| Formula | Space group | Case | Method | Remark | Isotropic part of the ¹⁷O hyperfine tensor [MHz] | ¹⁷O anisotropic hfi parameter (A∥ − a)/2 [MHz] | e²qQ/h for ¹⁷O [MHz] | Spin density integrated over the atom's Voronoi cell [electrons] |
|---|---|---|---|---|---|---|---|---|
| monoclinic hafnium dioxide | - | Sn_Hf–S_O, charge +1, spin 1/2, on the O site with 3 Hf at a mean 2.08 Å, about C1 symmetry, nucleus: O with 3 Hf at 2.08 to 2.14 Å, 2.97 Å from the atom with the most spin | PBEsol on HSE06 geometries | this charge is never the stable one | -4.88 | -5.09 | 1.62 | 0.035 |
| ordered Hf0.5Zr0.5O2 | Pc, #7 | Ta_Hf–Al_Zr, polar orthorhombic phase, Hf and Zr in alternate (001) planes, charge +1, spin 1/2, about C1 symmetry, nucleus: O with 1 Al at 1.96 Å, 1 Hf at 2.32 Å and 1 Zr at 2.48 Å, with the most spin | DD-PBE0 on HSE06 geometries | a lower, rearranged state exists | -45.8 | -120 | -12.8 | 0.794 |